| compound | system | functional | Nb 4d character of the excess-electron orbital in the relaxed anion [%] | F 2p character of the excess-electron orbital in the relaxed anion [%] | portion of the geometry-optimised anion's extra-electron orbital falling outside the shells occupied in the free atoms [%] | excess-electron orbital RMS radius (optimised anion) [Å] |
|---|---|---|---|---|---|---|
| gaseous NbF5(thf) | name: pentafluoro(tetrahydrofuran)niobium | ωB97M-V//ωB97X-D3(BJ) | 71 | 20 | 9 | 1.3 |